Task: estimate the LDA result for Cu3Au-type Mn₃Ge (-2.4% uniaxial strain along [001]).
Answer: net moment 1.67 μB per atom
Measurements on unstrained Mn3Ge (D0_22, I4/mmm) find a saturation moment per atom of 0.23 μB (298 K, composition Mn3.4Ge).

Task: estimate the r²SCAN+SOC result for TiTaNb₂ in Pmmm.
Answer: energy of formation 0.04 eV per atom